r²SCANh predicts that GaBr3 (space group P21/c) has a lattice parameter a of 9.022 angstrom, a length of lattice vector b of 5.793 angstrom, a c-axis length of 11.239 angstrom and a β of 107.94 °. optB86b-vdW predicts that Ru2VGe (space group Fm-3m) has a magnetic moment per atom of 0.25 Bohr magnetons per atom. revPBE gives cristobalite-like BPO4 (remark: of the electrons alone, at long wavelengths) a refractive index of 1.60 and a refractive index anisotropy (Δn) of 0.00582. Measurements on it find a refractive index of 1.597 (high-cristobalite type, at 589 nm, mean index) and a size of the birefringence of 0.0052 (at 1014 nm). B3LYP gives In2Te3 (space group Imm2, No. 44) a lattice parameter a of 4.525 angstrom, a length of lattice vector b of 13.703 angstrom and a c-axis length of 6.579 angstrom.